First-principles data

compound & symmetry & theory & g(E_F) [per eV per atom] \\
\hline
CoIr₂ & P-3m1 & r2SCAN & 1.07 \\
CoGaSn & C2/m & r2SCAN & 0.35 \\
Ca₅Si₇ & P-62m & r2SCAN & 0.25 \\
LaYSc2S4 & P2/m & r2SCAN & 0.50 \\
Er₅Co₂Te₂ & Cmcm & r2SCAN & 0.49 \\
Ba₂AgGeSi₂ & Fmmm & r2SCAN & 0.17 \\
Ti₃NbV₈ & R3m & r2SCAN & 1.74 \\
YCu₂Zn₄ & I4/mmm & r2SCAN & 0.29 \\